Formula & Space group & Theory & Bulk modulus B$_{0}$ [GPa] & measured \\
\hline
ScHfAu2 & Fm-3m & r²SCAN & 137 & - \\
cubic MoTcO$_{6}$ & No. 225 & r²SCAN & 234 & - \\
MgNi7Si4O16 & R-3m & r2SCAN+U & 220 & - \\
trigonal Ni$_{2}$VRe$_{2}$SbO$_{14}$ & No. 143 & r2SCAN+U+rVV10 & 62 & - \\
monoclinic Cu$_{2}$InS$_{3}$ & No. 9 & r²SCAN & 78 & - \\
tetragonal ZrTaIr$_{2}$SnSb & No. 115 & r²SCAN & 178 & - \\
monoclinic Na$_{3}$VSe$_{4}$ & No. 14 & r2SCAN+rVV10 & 24 & - \\
tetragonal TiW$_{8}$ & No. 139 & r²SCAN & 294 & - \\
monoclinic WNi$_{9}$Pt$_{2}$ & No. 12 & r²SCAN & 238 & - \\
Nd2Si2O7 & P41212 & r²SCAN & 142 & - \\
orthorhombic Zr$_{3}$Ti$_{2}$Si$_{3}$ & No. 42 & r²SCAN & 132 & - \\
orthorhombic Cs$_{2}$GeSb$_{2}$ & No. 72 & r²SCAN & 14 & - \\
orthorhombic Ca$_{2}$NiO$_{4}$ & No. 64 & r²SCAN & 151 & - \\
monoclinic ZnGa$_{6}$Ge$_{2}$S$_{14}$ & No. 5 & r²SCAN & 43 & - \\
triclinic ScSeS & No. 2 & r²SCAN & 57 & - \\
Rb3InSb2 & Ibam & r²SCAN & 13 & - \\
hexagonal ZnGa$_{6}$ON$_{6}$ & No. 173 & r²SCAN & 185 & - \\
orthorhombic CuNi$_{3}$As$_{8}$O$_{16}$ & No. 21 & r²SCAN & 65 & - \\
PNF2 & Cmc21 & r2SCAN+rVV10 & 18 & - \\
Hf3SiO8 & P-43m & r²SCAN & 253 & - \\
tetragonal Ba$_{5}$Pt$_{2}$Ga$_{2}$O$_{5}$ & No. 139 & r²SCAN & 87 & - \\
La2YMgO5Cl & P21/c & r2SCAN+rVV10 & 96 & - \\
YNi3B2 & P6/mmm & r²SCAN & 201 & - \\
hexagonal Re$_{4}$CN & No. 187 & r²SCAN & 423 & - \\
orthorhombic Ni$_{7}$Cu$_{4}$Al & No. 47 & r²SCAN & 196 & - \\
hexagonal CrPdP & No. 189 & PBEsol & 162 & - \\
monoclinic manganous thiocyanate (Mn(SCN)$_{2}$) & No. 12 & r2SCAN+rVV10 & 23 & - \\
Ba3FeMo2O12 & C2/c & r²SCAN & 64 & - \\
monoclinic Lu$_{12}$Zr$_{10}$GeSiO$_{42}$ & No. 8 & r²SCAN & 108 & - \\
hexagonal MoOsB$_{4}$ & No. 187 & r²SCAN & 322 & - \\
rhombohedral PbBi$_{2}$S$_{4}$ & No. 166 & r2SCAN+rVV10 & 39 & PbBi2S4 (galenobismutite, Pnma): bulk modulus 43.9 GPa (single crystal, single-crystal X-ray diffraction) \\
orthorhombic NaBa$_{2}$Y$_{3}$Ag$_{3}$Te$_{9}$ & No. 63 & r²SCAN & 33 & - \\